Simulation summary

Calculations on C$_{21}$H$_{15}$N$_{3}$O [P$\bar{1}$] with r2SCAN+rVV10 yield a hole effective mass at 7° from the a axis of 7.2 m₀ and a hole effective mass at 6° from the c* axis of 33 m₀. Calculations on C22H32MnN12O10 [P-1] with r2SCAN+rVV10 yield an effective hole mass parallel to a of 18 m₀. With r2SCAN+rVV10, we obtain for Sr$_{3}$Sb$_{2}$Te$_{2}$S$_{4}$ [R$\bar{3}$m] an ab-plane hole mass of 1.7 m₀ and a hole effective mass along the c axis of 5.1 m₀. Calculations on LaYO$_{2}$I$_{2}$ [P4mm] with r2SCAN+rVV10 yield an ab-plane hole mass of 0.64 m₀ and a hole effective mass along the c axis of 3.6 m₀. Calculations on GaAlSb2 [I-42d] with r2SCAN+rVV10 yield an ab-plane hole mass of 0.32 m₀ and a hole effective mass along the c axis of 0.32 m₀. Calculations on SrTa4O11 [P6322] with r²SCAN yield an ab-plane hole mass of 3.1 m₀ and a hole effective mass along the c axis of 8.7 m₀. With r2SCAN+rVV10, we obtain for Mg2HgCdSe4 [I-42m] an ab-plane hole mass of 0.83 m₀ and a hole effective mass along the c axis of 1.1 m₀. Calculations on Cu$_{2}$InGaTe$_{4}$ [I$\bar{4}$2m] with r2SCAN+rVV10 yield an ab-plane hole mass of 0.47 m₀ and a hole effective mass along the c axis of 0.46 m₀. Calculations on Rb$_{6}$Au$_{2}$BrCl$_{3}$ [C2/m] with r2SCAN+rVV10 yield a hole effective mass along the b axis of 1.4 m₀ and an effective mass of holes at an angle of 18° to [101] of 49 m₀. Calculations on C13H13N3O3 [P-1] with r2SCAN+rVV10 yield an effective mass of holes at an angle of 18° to [11$\bar{1}$] of 0.66 m₀ and an effective mass of holes at an angle of 2° to [1$\bar{1}$1] of 2.4 m₀. Calculations on SrBiMnFeO$_{6}$ [R3] with r2SCAN+U yield an ab-plane hole mass of 1.4 m₀ and a hole effective mass along the c axis of 1.5 m₀. With r2SCAN+rVV10, we obtain for vanadium(IV) sulfide [P$\bar{6}$m2] an ab-plane hole mass of 2.5 m₀ and a hole effective mass along the c axis of 0.82 m₀. Calculations on C$_{4}$H$_{10}$N$_{2}$ [P2$_{1}$/c] with r2SCAN+rVV10 yield an effective mass of holes at 10° to the c-axis of 3.0 m₀, a hole effective mass along the b axis of 3.6 m₀ and an effective mass of holes at 10° to the bc-plane normal of 9.0 m₀. Calculations on CaCoF$_{4}$ [I4/mcm] with r2SCAN+U yield an ab-plane hole mass of 19 m₀. With r2SCAN+rVV10, we obtain for Ba3P2Se8 [P21/c] a hole effective mass along the b axis of 0.40 m₀ and a hole effective mass along the c axis of 1.1 m₀. With r2SCAN+rVV10, we obtain for SrCd(OH)$_{2}$Cl$_{2}$ [P3m1] an ab-plane hole mass of 3.0 m₀ and a hole effective mass along the c axis of 15 m₀.